Relaxed structures from a DFT study of these cases:
- a large monolayer island on the (110) surface of Rh (Fm-3m); unreconstructed, the step along [1-12] and the step along [001]
- the step along [1-10] on the (110) surface of Rh (Fm-3m); unreconstructed, one layer high
- the step along [1-12] on the (110) surface of Rh (Fm-3m); unreconstructed, one layer high
- the step along [001] on the (110) surface of Rh (Fm-3m); unreconstructed, one layer high

They can include metastable forms, forms that only their symmetry keeps from distorting, and reference structures, such as a clean host or a free molecule. Many lattices were held, and may come from another functional.

A slab (47 Rh atoms), relaxed in PBEsol:
47
Lattice="3.774 0 0 1.887 9.435 0 0 0 29.4" pbc="T T F"
Rh 1.887 5.308 6.167
Rh 1.887 7.918 6.52
Rh 3.774 1.119 6.889
Rh 3.774 3.782 7.2
Rh 3.774 6.433 7.516
Rh 3.774 9.079 7.894
Rh 1.887 2.28 8.228
Rh 1.887 4.905 8.674
Rh 1.887 7.551 9.051
Rh 3.774 0.744 9.429
Rh 3.774 3.375 9.811
Rh 3.774 6.025 10.188
Rh 3.774 8.679 10.572
Rh 1.887 1.891 10.923
Rh 1.887 4.532 11.301
Rh 1.887 7.18 11.668
Rh 3.774 0.388 12.045
Rh 3.774 3.029 12.428
Rh 3.774 5.666 12.805
Rh 3.774 8.303 13.196
Rh 1.887 1.508 13.565
Rh 1.887 4.147 13.959
Rh 1.887 6.79 14.331
Rh 0 0 14.7
Rh 3.774 2.645 15.069
Rh 3.774 5.288 15.441
Rh 3.774 7.927 15.835
Rh 1.887 1.132 16.204
Rh 1.887 3.769 16.595
Rh 1.887 6.406 16.972
Rh 1.887 9.047 17.355
Rh 3.774 2.255 17.732
Rh 3.774 4.903 18.099
Rh 3.774 7.544 18.477
Rh 1.887 0.756 18.828
Rh 1.887 3.41 19.212
Rh 1.887 6.06 19.589
Rh 1.887 8.691 19.971
Rh 3.774 1.884 20.349
Rh 3.774 4.53 20.726
Rh 3.774 7.155 21.172
Rh 1.887 0.356 21.506
Rh 1.887 3.002 21.884
Rh 1.887 5.653 22.2
Rh 1.887 8.316 22.511
Rh 3.774 1.517 22.88
Rh 3.774 4.127 23.233

A slab (34 Rh atoms), relaxed in PBEsol:
34
Lattice="3.774 0 0 1.887 9.435 0 0 0 24.5" pbc="T T F"
Rh 1.887 3.615 6.166
Rh 1.887 6.221 6.522
Rh 1.887 8.857 6.887
Rh 3.774 2.087 7.194
Rh 3.774 4.735 7.512
Rh 3.774 7.382 7.898
Rh 1.887 0.578 8.242
Rh 1.887 3.202 8.679
Rh 1.887 5.842 9.058
Rh 1.887 8.475 9.433
Rh 3.774 1.671 9.809
Rh 3.774 4.322 10.184
Rh 3.774 6.978 10.563
Rh 1.887 0.189 10.936
Rh 1.887 2.83 11.31
Rh 1.887 5.476 11.681
Rh 1.887 8.115 12.058
Rh 3.774 1.32 12.442
Rh 3.774 3.959 12.819
Rh 3.774 6.605 13.19
Rh 3.774 9.246 13.564
Rh 1.887 2.457 13.937
Rh 1.887 5.113 14.316
Rh 1.887 7.764 14.691
Rh 3.774 0.96 15.067
Rh 3.774 3.593 15.442
Rh 3.774 6.233 15.821
Rh 3.774 8.857 16.258
Rh 1.887 2.053 16.602
Rh 1.887 4.7 16.988
Rh 1.887 7.348 17.306
Rh 3.774 0.578 17.613
Rh 3.774 3.214 17.978
Rh 3.774 5.82 18.334

A slab (74 Rh atoms), relaxed in PBEsol:
74
Lattice="3.774 0 0 1.887 14.7379 0 0 0 29.6" pbc="T T F"
Rh 1.887 6.192 6.129
Rh 1.887 8.814 6.352
Rh 1.887 11.456 6.586
Rh 1.887 14.119 6.817
Rh 3.774 2.047 7.053
Rh 3.774 4.716 7.233
Rh 3.774 7.38 7.419
Rh 3.774 10.035 7.665
Rh 3.774 12.685 7.884
Rh 1.887 0.609 8.121
Rh 1.887 3.266 8.343
Rh 1.887 5.912 8.652
Rh 1.887 8.577 8.899
Rh 1.887 11.232 9.137
Rh 1.887 13.886 9.367
Rh 3.774 1.791 9.61
Rh 3.774 4.44 9.862
Rh 3.774 7.107 10.107
Rh 3.774 9.776 10.356
Rh 3.774 12.44 10.587
Rh 1.887 0.36 10.826
Rh 1.887 3.018 11.046
Rh 1.887 5.679 11.29
Rh 1.887 8.337 11.529
Rh 1.887 10.999 11.767
Rh 1.887 13.658 12.007
Rh 3.774 1.576 12.248
Rh 3.774 4.233 12.495
Rh 3.774 6.888 12.744
Rh 3.774 9.544 12.99
Rh 3.774 12.198 13.233
Rh 1.887 0.117 13.471
Rh 1.887 2.775 13.706
Rh 1.887 5.431 13.96
Rh 1.887 8.092 14.203
Rh 1.887 10.75 14.444
Rh 1.887 13.409 14.68
Rh 3.774 1.329 14.92
Rh 3.774 3.988 15.156
Rh 3.774 6.646 15.397
Rh 3.774 9.307 15.64
Rh 3.774 11.963 15.894
Rh 3.774 14.621 16.129
Rh 1.887 2.54 16.367
Rh 1.887 5.194 16.61
Rh 1.887 7.85 16.856
Rh 1.887 10.505 17.105
Rh 1.887 13.162 17.352
Rh 3.774 1.08 17.593
Rh 3.774 3.739 17.833
Rh 3.774 6.4 18.071
Rh 3.774 9.059 18.31
Rh 3.774 11.72 18.554
Rh 3.774 14.378 18.774
Rh 1.887 2.298 19.013
Rh 1.887 4.961 19.244
Rh 1.887 7.631 19.493
Rh 1.887 10.298 19.738
Rh 1.887 12.947 19.99
Rh 3.774 0.851 20.233
Rh 3.774 3.506 20.463
Rh 3.774 6.161 20.701
Rh 3.774 8.826 20.948
Rh 3.774 11.472 21.257
Rh 3.774 14.129 21.479
Rh 1.887 2.053 21.716
Rh 1.887 4.702 21.935
Rh 1.887 7.358 22.181
Rh 1.887 10.022 22.367
Rh 1.887 12.691 22.547
Rh 3.774 0.619 22.783
Rh 3.774 3.282 23.014
Rh 3.774 5.924 23.248
Rh 3.774 8.546 23.471

A slab (54 Rh atoms), relaxed in PBEsol:
54
Lattice="3.774 0 0 1.887 14.7379 0 0 0 24.8" pbc="T T F"
Rh 1.887 3.293 6.142
Rh 1.887 5.916 6.362
Rh 1.887 8.564 6.595
Rh 1.887 11.232 6.832
Rh 1.887 13.896 7.074
Rh 3.774 1.821 7.244
Rh 3.774 4.483 7.425
Rh 3.774 7.143 7.671
Rh 3.774 9.789 7.898
Rh 3.774 12.452 8.146
Rh 1.887 0.368 8.38
Rh 1.887 3.013 8.676
Rh 1.887 5.674 8.917
Rh 1.887 8.327 9.154
Rh 1.887 10.982 9.384
Rh 1.887 13.631 9.633
Rh 3.774 1.542 9.876
Rh 3.774 4.209 10.116
Rh 3.774 6.879 10.363
Rh 3.774 9.539 10.604
Rh 3.774 12.197 10.841
Rh 1.887 0.121 11.08
Rh 1.887 2.783 11.319
Rh 1.887 5.44 11.548
Rh 1.887 8.095 11.786
Rh 1.887 10.753 12.025
Rh 1.887 13.41 12.274
Rh 3.774 1.328 12.526
Rh 3.774 3.985 12.775
Rh 3.774 6.643 13.014
Rh 3.774 9.298 13.252
Rh 3.774 11.955 13.481
Rh 3.774 14.616 13.72
Rh 1.887 2.541 13.959
Rh 1.887 5.198 14.196
Rh 1.887 7.859 14.437
Rh 1.887 10.529 14.684
Rh 1.887 13.196 14.924
Rh 3.774 1.107 15.167
Rh 3.774 3.755 15.416
Rh 3.774 6.411 15.646
Rh 3.774 9.064 15.883
Rh 3.774 11.725 16.124
Rh 3.774 14.37 16.42
Rh 1.887 2.286 16.654
Rh 1.887 4.949 16.902
Rh 1.887 7.595 17.129
Rh 1.887 10.255 17.375
Rh 1.887 12.917 17.556
Rh 3.774 0.842 17.726
Rh 3.774 3.506 17.968
Rh 3.774 6.174 18.205
Rh 3.774 8.822 18.438
Rh 3.774 11.445 18.658
